Calculated properties

We ran r²SCAN+U on AgCoRhF$_{6}$ in P312, trigonal and found that its rms vibrational amplitude of silver along a single axis at T = 298 K is 0.119 angstrom, its rms vibrational amplitude of cobalt along a single axis at T = 298 K is 0.112 angstrom, its rms vibrational amplitude of rhodium along a single axis at T = 298 K is 0.101 angstrom and its rms vibrational amplitude of fluorine along a single axis at T = 298 K is 0.136 angstrom. When Pd(AsF$_{6}$)$_{2}$ in P$\bar{1}$, triclinic is calculated with r²SCAN+rVV10, the rms vibrational amplitude of palladium along a single axis at T = 298 K is 0.101 angstrom, the rms vibrational amplitude of arsenic along a single axis at T = 298 K is 0.102 angstrom and the rms vibrational amplitude of fluorine along a single axis at T = 298 K is 0.135 angstrom. We ran r²SCAN+U on FeRuO$_{4}$ in I4$_{1}$md, tetragonal and found that its rms vibrational amplitude of iron along a single axis at T = 298 K is 0.067 angstrom, its rms vibrational amplitude of ruthenium along a single axis at T = 298 K is 0.053 angstrom and its rms vibrational amplitude of oxygen along a single axis at T = 298 K is 0.072 angstrom. We ran r²SCAN+U on Mg2ScWO6 in P1 and found that its rms vibrational amplitude of magnesium along a single axis at T = 298 K is 0.073 angstrom, its rms vibrational amplitude of scandium along a single axis at T = 298 K is 0.063 angstrom, its rms vibrational amplitude of tungsten along a single axis at T = 298 K is 0.054 angstrom and its rms vibrational amplitude of oxygen along a single axis at T = 298 K is 0.073 angstrom.